DFT results

formula & symmetry & case & functional & remark & result \\
\hline
Si(100)-(2×1), with one NH2 and one H on each dimer, and every NH2 on the same side of the row & - & band of the scissor of NH2 bonded to Si (3 modes per cell) at the reacting site before the step N-H* + SiMe3(NMe2) → N-SiMe3* + HNMe2, 1.2 nm² cell & DFT-PBEsol & not checked against measurements; rough, from few k-points & IR intensity per cell summed over both in-plane directions 30 km/mol \\
T-phase (P42/nmc) Hf$_{0.5}$Zr$_{0.5}$O$_2$ (101) film with 5 layers of metal ions and vacuum on both sides & - & top and bottom each with 4 NH instead of O per 45 Å² cell, alternating atomic layers of Hf and Zr, (hkl) in the 3.6 × 3.6 × 5.2 Å setting & r2SCAN+rVV10 & not checked against measurements; sensitive to the arrangement of H; the k-mesh can miss a band edge & IP (surface with the higher vacuum level) 4.90 eV; ionisation energy on the lower-vacuum-level side 4.83 eV; depth of the conduction band minimum below the higher of the two surface vacuum levels 1.30 eV; EA (lower-vacuum-level face) 1.23 eV; calculated band gap (counting any surface states) 3.6 eV \\
underdense amorphous InGaZnO$_4$ of density 5.24 g/cm³ & - & Zn atom (bonded to 4 O; to 5 O without the defect; 2.55 Å from the defect) at an O vacancy holding one H (charge -1; as H on metal; the missing O was bonded to 2 In and 1 Zn; nearest metals In at 1.6 Å, In at 1.8 Å, Zn at 2.2 Å, Zn at 2.6 Å and In at 3.4 Å) & HSE06 on r2SCAN geometries & such values missed their lab check; a learned potential made the glass; metals trap two of the electrons, and in HSE06 such forms are almost never as stable as charge +1 & electric quadrupole interaction constant C_Q(⁶⁷Zn) -22.1 MHz \\
isolated TiO$_2$(101) slab of 4 cation layers cleaved from bulk anatase (I41/amd) & - & 2×1 slab, coverage of 1 NH$_3$ per 39 Å² on each face & LDA on r2SCAN+rVV10 geometries & not checked against measurements; these methods wrongly put other TiO2 phases below rutile & energy relative to bulk rutile (P42/mnm) and isolated NH$_3$ at 0 K 36.3 meV per cation; bulk energy of the corresponding polymorph with respect to rutile (P42/mnm) -35.8 meV per cation \\
3C-SiC (F-43m) with Sb on 6.25% of the Si sites (3.0×10²¹ cm⁻³) & - & periodic array of neutral dopants, at the undoped r2SCAN lattice, no spin-orbit coupling & HSE06 on r2SCAN geometries & this method missed its lab check & Drude effective mass of the dopant-free host with as many conduction electrons, modelled with rigid bands 0.402 m0; unscreened plasmon energy of the undoped host at matched electron density in the rigid-band approximation (RBA) 3.22 eV \\
bare TiN(100) versus amorphous SiO2 with 4.1 OH per nm² & - & initial uptake of trimethylgallium with no inhibitor, precursor at 10 Pa & transition-state theory on rev-vdW-DF2//r2SCAN+rVV10 (no better than guessing on published processes) & this method missed its lab check on sticking probabilities; first steps on ideal surfaces, not a film's selectivity; one patch of a glass that a learned potential made; the limits are for a further step that takes 1 s or no time; the slab has a lower form; this approach missed its lab check on selectivity; uptake on TiN(100) may be too high & lower-bound estimate of the decadic logarithm of the uptake-rate ratio of TiN(100) to SiO$_2$ at 150 °C -11.6; lower-bound estimate of the decadic logarithm of the uptake-rate ratio of TiN(100) to SiO$_2$ at 250 °C -9.6; lower-bound estimate of the decadic logarithm of the uptake-rate ratio of TiN(100) to SiO$_2$ at 350 °C -8.2; upper bound of the log10 uptake-rate ratio of TiN(100) to SiO$_2$ at 150 °C -5.6; upper bound of the log10 uptake-rate ratio of TiN(100) to SiO$_2$ at 250 °C -4.7; upper bound of the log10 uptake-rate ratio of TiN(100) to SiO$_2$ at 350 °C -4.0 \\
Cu & Fm$\bar{3}$m & Ge_Cu at the (111) intrinsic stacking fault & RPBE on r2SCAN geometries & not checked against measurements & segregation energy at the site closest to the fault plane (negative = bound) -0.076 eV \\
sinoite (Si$_2$N$_2$O) & - & vacant Si site, spin-polarized, total moment 1 μB at charge state +1 and 0 μB at charge state 0 & DFT-r2SCAN & such values missed their lab check & effective vibrational energy ħΩ of the charge +1 state along the +1/0 configuration coordinate 40 meV; ΔE$_{rel}$ at q = 0, initial geometry q = +1 1.07 eV; HR factor, q = 0, starting at the q = +1 geometry 20; effective vibrational energy ħΩ of the charge 0 state along the +1/0 configuration coordinate 45 meV; emission bandwidth at 0 K for electron capture by a center of charge +1 0.65 eV \\
bulk GaAs (F-43m) in which 3.7% of the gallium sites are occupied by beryllium (impurity density 8.1×10²⁰ cm⁻³) & - & non-SOC calculation, ordered array of neutral impurities, host at its undoped r2SCAN lattice constants & TASK on r2SCAN geometries & not checked against measurements & ratio of doped to pristine band group velocity at the Fermi level, with supercell folding corrected for 0.98; Fermi-surface spectral weight of the unfolded band 99 %; site-projected band weight on Be (Fermi surface) 0.7 %; replaced-atom character of the undoped band at the Fermi surface 1.0 % \\
reaction AlCl3* → AlCl2* + Cl* on Al/Ni-terminated NiAl(110) precovered with 7.5 Cl per nm² & - & surface cell area 0.94 nm² & rev-vdW-DF2 & the barrier may be too high, as the path starts above the reactants' lowest state; the saddle has no imaginary mode on a rigid slab & breaking Al-Cl bond distance at the TS 3.18 Å; net atomic Bader charges summed over the adsorbate in the transition state -0.20 e; E$_{ZPE}$(TS) − E$_{ZPE}$(IS) -0.01 eV \\
isolated neutral Ag–Bi diatomic system & - & head-on approach along the lowest potential curve found, at the stated c.m. energy & scalar-relativistic CCSD(T) & not checked against measurements; lacks spin-orbit coupling, which matters here & distance of closest approach at 1 eV 2.097 Å; distance of closest approach at 3 eV 1.983 Å; distance of closest approach at 10 eV 1.782 Å; distance of closest approach at 30 eV 1.554 Å; distance of closest approach at 100 eV 1.282 Å \\
AlN(10$\bar{1}$0) surface bearing one NH$_2$ per topmost Al and one H per topmost N plus adsorbed atomic fluorine & - & areal density of adsorbates: 1.08 nm⁻² & ωB97M-V//r2SCAN+rVV10 & not checked against measurements & E$_{ad}$ (negative values indicate attraction to the surface) -2.27 eV; adsorption energy referenced to half a gas-phase F$_2$ molecule -1.45 eV \\
amorphous WO$_3$ surface bearing 4.1 OH groups per square nanometer, a model of the native oxide on W metal & - & reaction [C2H3O2]* + Ru(tmm)(CO)3 → [C2H3O2]Ru(tmm)(CO)2* + CO (Ru(tmm)(CO)3 = tricarbonyl(trimethylenemethane)ruthenium) at a full inhibitor layer of acetic acid (bound by AcOH + OH* → C2H3O2* + H2O; 3.4 per nm²), less one molecule per cell,, 1.46 nm² supercell & r2SCAN+rVV10 & not checked against measurements; an unconfirmed saddle; one patch of a glass that a learned potential made & transition-state level, with the zero of energy at the separated reactants 1.26 eV; activation barrier from the adsorbed state 2.04 eV \\
gaseous V(OMe)4⁻ & - & triplet, anion of: tetramethoxovanadium & r2SCAN-D4//ωB97X-D3(BJ) & the singlet is spin-contaminated, so the true gap is probably about twice this & S–T gap E$_{singlet}$ − E$_{triplet}$ (without ZPVE) 0.64 eV \\
gaseous SiH2Cl2 & - & name: dichlorosilane (DCS) & PBE0-D3(BJ)//ωB97X-D3(BJ) & this method's mean absolute error is over its lab check's limit & EA_adiab 0.41 eV \\
the aqueous cleavage of the Si-N bond of Si(NH2)3-NHCH3 (a cluster model of SiCN) by water & - & 3 further explicit waters, in pure water, associative path & DLPNO-CCSD(T)/CBS//B3LYP-D4 plus ωB97M-V/SMD solvation & this method missed its lab check; the change with temperature is unreliable; ωB97M-V's Si-N barriers are far below those from measured etch rates & log10 of the pseudo-first-order Eyring rate constant per bond in s⁻¹ at 80 °C in pure water 1.1; log10 of the pseudo-first-order Eyring rate constant per bond in s⁻¹ at 160 °C in pure water 1.8 \\
monoclinic P21/c HfO$_2$ doped with 75% Zr on the cation sites & - & relaxed lattice parameters and positions (zero stress), one Zr$_{24}$Hf$_8$O$_{64}$ SQS, no configurational averaging & r2SCAN+rVV10 & not checked against measurements & VRH bulk modulus 175 GPa; modulus of rigidity (Hill average) 96 GPa \\
wurtzite AlN with Ca on 4.17% of the cation sites and Zr on 4.17% of the cation sites & - & stress-free, one quasi-random Al44Ca2Zr2N48 cell & DFT-HSE06 & the same calculation in r2SCAN+rVV10 missed its lab check & high-frequency dielectric constant perpendicular to the c axis 4.32; optical dielectric constant along the c-axis 4.52 \\
substitutional S at the Ir site 3.5 Å below the Si-terminated IrSi(011) surface & - & axis convention b < a < c & RPBE on rescaled rev-vdW-DF2 geometries & the same calculation in rev-vdW-DF2 missed its lab check on pure metals; a whole plane shifted sideways, so it may depend on the slab's size & substitution energy of S for Ir (S referenced to gas-phase H$_2$S minus H$_2$, Ir to solid Ir) 2.49 eV \\
Σ29 (423)[11-2] symmetric tilt grain boundary in diamond-cubic C & - & - & DFT-HSE06 & not checked against measurements & specific grain boundary energy 4.220 J/m² \\
amorphous indium-zinc oxide (1:2 In:Zn) & - & O atom (neighbours Zn at 1.94 Å (which has 4 O), Zn at 1.94 Å (4 O), Zn at 1.99 Å (4 O), In at 2.35 Å (6 O); 2.37 Å from the defect) with the most spin in its sphere at interstitial H (charge 0; as H on metal; nearest metals Zn at 1.8 Å, Zn at 2.0 Å, In at 2.2 Å, Zn at 3.1 Å and Zn at 3.1 Å) & HSE06 on r2SCAN geometries & a learned potential made the glass; the structure isn't a minimum in HSE06; this form is never the stable one in HSE06 & s-projected atomic spin population (PAW sphere) 0.005 electrons; on-site p spin magnetisation within the PAW radius 0.199 electrons \\
(101) surface of α-cristobalite SiO$_2$ with 4.9 Q³ silanols/nm² & - & band of the bend of OH bonded to Hf and Si (the lower in wavenumber of 2 such; one mode per cell) at the reacting site before the step Hf-O-H* + HfCl4 → Hf-O-HfCl3* + HCl (earlier: HfCl4 binds at O-H and loses Cl as HCl, then H2O replaces the grafted group's Cl with OH, releasing HCl (three times)), cell area 1.6 nm² & DFT-PBEsol & such values missed their lab check in r2SCAN+rVV10; less sure, as it couples to atoms that were held & harmonic frequency 546 cm^-1 \\
gas-phase dissociation InMe3(py)⁻ → InMe3⁻ + pyridine & - & py: pyridine & ωB97M-V//ωB97X-D3(BJ) & not checked against measurements & dissociation energy (T = 0 K) 1.06 eV \\
TiN(111) fully covered by F atoms sitting where the next N layer would be & - & bis(cyclopentadienyl)ruthenium adsorbed, 0.93 nm² supercell & r2SCAN+rVV10 & - & shortest adsorbate–surface H–F distance (H of the adsorbate, F of the surface) 2.44 Å; net charge of the adsorbed molecule by Bader charge analysis 0.02 e \\
4L WSe$_2$ (AbA BaB AbA BaB) & - & anion positions in capital letters, lowest atomic plane first & optB86b-vdW & not checked against measurements & E$_v$ vs. top-surface vacuum level -5.072 eV; E$_{CBM}$ w.r.t. the vacuum above the top surface -3.980 eV \\
gas-phase dissociative ionization e⁻ + SbH2Ph → SbHPh + H⁺ + 2 e⁻ & - & - & PBE0-D3(BJ)//ωB97X-D3(BJ) & not checked against measurements & reaction threshold energy from thermochemistry at 0 K 16.25 eV \\
a-InGaZnO (In:Ga:Zn = 3:1:1) & - & Zn atom (bonded to 4 O; 3.67 Å from the defect) at an O vacancy holding one H (charge -1; as H on metal; the missing O was bonded to 2 In and 1 Zn; nearest metals In at 1.6 Å, In at 2.1 Å, In at 2.2 Å, Zn at 2.6 Å and Zn at 3.1 Å) & DFT-r2SCAN & not checked against measurements; a learned potential made the glass; it may ionize in a larger cell; metals trap two of the electrons, and in HSE06 such forms are almost never as stable as charge +1; without the cell's charged background, about 0.2 eV higher per unit of positive charge; with the core hole its sign may differ & initial-state ΔBE(Zn 1s) vs. the Zn mean in the defect-free film -0.13 eV; initial-state Zn 1s core-level shift (CLS) from the same atom's binding energy in the pristine structure 0.05 eV \\
(Mg, Sn)-codoped w-GaN with Mg on 8.33% and Sn on 8.33% of cation sites & - & relaxed lattice parameters and positions (zero stress), one Ga$_{40}$Mg$_4$Sn$_4$N$_{48}$ SQS, no configurational averaging & DFT-r2SCAN & the same calculation in HSE06 missed its lab check & calculated band gap (counting any defect levels) 1.7 eV \\
dissociation of cyclo[CH(SiH$_3$)CHCHCHCH]* into cyclo[CH(SiH$_2$)CHCHCHCH]* and H* on Sc/Si-terminated ScSi(010) (c < a < b setting) & - & - & optB88-vdW//rev-vdW-DF2 & the same calculation in rev-vdW-DF2 missed its lab check; the program warned about an electronic state & energy barrier for the surface reaction from the adsorbed initial state 0.29 eV; TS energy vs. gas-phase reactant -1.95 eV \\
isolated neutral Ne–Lu diatomic system & - & most stable electronic state found, E = 0 for the dissociated atoms & scalar-relativistic Hartree-Fock & not checked against measurements & interaction energy ΔE$_{int}$ at 3.25 Å 0.093 eV \\
reaction 1/2 [Al(N(CH3)2)3]2(g) + RhCp(CO)2(g) → RhAl(s) + CpH(g) + 3 CH3NCH2(g) + 2 CO(g) + H2(g) & - & - & ωB97M-V with measured sublimation enthalpies and rev-vdW-DF2's formation energy of the solid & this method missed its lab check & reaction enthalpy at 298 K 3.45 eV \\
gas-phase reaction Zr(NMe2)3(OtBu) → Zr(NMe2)3 + OtBu & - & - & a collision-limit estimate on ωB97M(2)//PBE0-D3(BJ) & not checked against measurements & log10(k∞,max/s⁻¹) at 200 °C -35.8; log10(k∞,max/s⁻¹) at 300 °C -26.1; log10(k∞,max/s⁻¹) at 400 °C -19.3 \\